{"formula": "KTiTe2", "sg": "R3m", "case": "on the lattice of KZrTe2", "xc": "TPSS", "net magnetic moment μ [μB per atom]": 0.3}
{"formula": "Rb2LaYTe4", "sg": "P2/m", "xc": "r2SCAN meta-GGA", "transverse elastic wave velocity in the polycrystal [km s⁻¹]": 1.873, "θD from elastic constants [K]": 181.7}
{"formula": "Co4Si4Zr3", "sg": "Immm, no. 71", "case": "-0.8% biaxial strain in the (001) plane", "xc": "DFT (PBEsol)", "average DOS within approximately ±0.4 eV of the Fermi level [states/eV per atom]": 0.686, "strain energy [meV atom⁻¹]": 2.167, "mean in-plane normal stress in the tension-positive convention [GPa]": -3.202}
{"formula": "CuLa4O7", "sg": "C2/m, no. 12", "case": "at 10 GPa", "xc": "r2SCAN meta-GGA", "average volume per atom [A^3/atom]": 14}
{"formula": "Cd4S3Te", "sg": "C2/m, no. 12", "xc": "r2SCAN meta-GGA", "average DOS within approximately ±0.2 eV of the Fermi level [states/eV per atom]": 0.086}
{"formula": "Al5IrNi3Ru", "sg": "P4mm, no. 99", "xc": "DFT (PBEsol)", "average volume per atom [A^3/atom]": 12}
{"formula": "Cu3MoNi3Ru", "sg": "Amm2, no. 38", "xc": "r2SCAN meta-GGA", "calculated density [g/cm3]": 9.710, "mean nearest-neighbour distance [Å]": 2.514, "a [Å]": 8.398, "b-axis length [Å]": 5.155, "unit cell dimension c [Å]": 8.907}
{"formula": "SnInBiTe4", "case": "sheet", "xc": "HSEsol", "remark": "doubtful", "ionisation energy [eV]": 5.4}